Computed values

According to r²SCAN ΔSCF on r²SCAN+rVV10 geometries, a surface Ti atom (bonded to 5 N, and to F of the adsorbate; 0.1 Å below the adsorbate-free surface's top heavy atom; one of 2 alike) beside intact adsorbed BF3 on clean TiN(100) (at a coverage of 0.86/nm²) (remark: its lab check passed, but had no case like this) has a core-level Ti 2p3/2 binding-energy shift (relative to the substrate's own line) of 0.14 eV, an initial-state part of the Ti 2p3/2 shift (relative to the substrate's own line) of 0.24 eV and a final-state (screening) part of the Ti 2p3/2 shift (relative to the substrate's own line) of -0.10 eV.
At the RPBE ΔSCF on r²SCAN+rVV10 geometries level, a surface Ti atom (bonded to 8 Si, and to Cl and Mo of the adsorbate; 0.1 Å above the adsorbate-free surface's top heavy atom) beside reacted MoO2Cl2 (split into ClMoO2 (on Si and Ti) and Cl (on Ti)) on bare TiSi₂ (001) substrate (C54 phase) (at a coverage of 0.64/nm²) (remark: its lab check passed, but had no case like this; the thin slab distorts; the surface is metastable, as it has a lower form; other products may be lower) shows a core-level Ti 2p3/2 binding-energy shift (relative to the substrate's own line) of 0.58 eV.
At the PBEsol ΔSCF on r²SCAN+rVV10 geometries level, a surface Ti atom (bonded to 5 O; 0.6 Å below the surface's top heavy atom; one of 9 alike) of clean anatase TiO₂(001) (remark: the real surface's full reconstruction is left out; the substrate's Ti line converged slowly; less sure, as electrons probably drifted into a level that the hole pulls down; less sure for a transition metal in a compound) shows a core-level Ti 2p3/2 binding-energy shift (relative to the substrate's own line) of -0.32 eV.